Calculated properties

We ran HSE06 (partly with r2SCAN force constants) + T-matrix on the S_N defect in beta-Si₃N₄ (P6₃/m) (2c (on the threefold axis) N site, charge +1) (remark: not checked against measurements; the defect's scattering is probably a little low; a charged defect's resonance can depend on the cell's size; this method makes the pure crystal's conductivity far too high) and found that its lowest frequency of resonant phonon scattering, identified from phase shifts, sharp or broad is 5.2 THz.
We ran PBEsol (partly with r2SCAN force constants) + T-matrix on oxygen vacancies in monoclinic HfO₂ (P2₁/c) (threefold O site, neutral) (remark: not checked against measurements; the host's anharmonic force constants fit less well than usual; a lower structure may have been missed; this charge state may not be the stable one) and found that its lowest frequency of resonant phonon scattering, identified from phase shifts, sharp or broad is 3.0 THz.
When interstitial O in zinc-blende GaAs (F-43m) (charge -2) is calculated with HSE06 (partly with r2SCAN force constants) + T-matrix (remark: not checked against measurements; the defect's scattering is probably a little low; a charged defect's resonance can depend on the cell's size), the lowest frequency of resonant phonon scattering, identified from phase shifts, sharp or broad is 2.6 THz.
When the W_Si defect in c-Si (neutral, 2 unpaired electrons) is calculated with HSE06 (partly with r2SCAN force constants) + T-matrix (remark: not checked against measurements; leaves out scattering by the defect's spin or reorientation; from a small supercell, whose images affect the defect strongly), the lowest frequency of resonant phonon scattering, identified from phase shifts, sharp or broad is 2.1 THz.
When the Pt_C defect in diamond (C) (charge +2) is calculated with PBEsol (partly with r2SCAN force constants) + T-matrix (remark: not checked against measurements; from a small supercell, whose images affect the defect strongly), the lowest frequency of resonant phonon scattering, identified from phase shifts, sharp or broad is 4.6 THz.
When As on Al's site in alpha-Al2O3 (R-3c) (charge -2, As relaxed off the site) is calculated with PBEsol (partly with r2SCAN force constants) + T-matrix (remark: not checked against measurements; the defect's scattering is probably a little low; a charged defect's resonance can depend on the cell's size), the lowest frequency of resonant phonon scattering, identified from phase shifts, sharp or broad is 2.9 THz.
We ran PBEsol (partly with r2SCAN force constants) + T-matrix on the Al_In defect in ZnInGaO₄ (R3m) (ordered model, neutral) (remark: not checked against measurements; the real, disordered material conducts heat much less well) and found that its lowest frequency of resonant phonon scattering, identified from phase shifts, sharp or broad is 4.0 THz.
We ran r2SCAN + T-matrix on the Ru_In defect in bixbyite In₂O₃ (S6-symmetric In site, charge +2, 3 unpaired electrons) (remark: not checked against measurements; the defect's scattering is probably a little low; a charged defect's resonance can depend on the cell's size; leaves out scattering by the defect's spin or reorientation; the change in the bonds probably reaches beyond the atoms calculated) and found that its lowest frequency of resonant phonon scattering, identified from phase shifts, sharp or broad is 3.7 THz.